DFT results

* RuAl(110) on NaF(001) (rock salt structure): r2SCAN+rVV10 separation between the metal and substrate slabs 2.30 Å
* niobium(110)/Ca-terminated calcium zirconate (010) interface: r2SCAN+rVV10 separation between the metal and substrate slabs 2.39 Å
* Ru(0001) on Al2SiO5(101) (andalusite structure): r2SCAN+rVV10 separation between the metal and substrate slabs 1.81 Å
* indium(101)/lanthanum oxyorthosilicate (100) interface: r2SCAN+rVV10 separation between the metal and substrate slabs 2.78 Å
* W(110) on CaF2(110) (fluorite structure): r2SCAN+rVV10 separation between the metal and substrate slabs 2.29 Å
* calcium(111)/calcium fluoride (111) interface: r2SCAN+rVV10 separation between the metal and substrate slabs 2.32 Å
* Pd(001) on LaGaO3(010) (orthorhombic perovskite structure): r2SCAN+rVV10 separation between the metal and substrate slabs 1.72 Å
* molybdenum(110)/Zr-terminated calcium zirconate (010) interface: r2SCAN+rVV10 separation between the metal and substrate slabs 1.59 Å
* Ag(111) on BeAl2O4(100) (olivine structure): r2SCAN+rVV10 separation between the metal and substrate slabs 2.14 Å
* Cu<sub>3</sub>Au(111)/β-gallia-type gallium oxide (100) interface: r2SCAN+rVV10 separation between the metal and substrate slabs 2.46 Å
* iridium(001)/strontium oxide (001) interface: r2SCAN+rVV10 separation between the metal and substrate slabs 2.29 Å
* ruthenium aluminide (110)/corundum-type alumina(11−20) interface: r2SCAN+rVV10 separation between the metal and substrate slabs 1.70 Å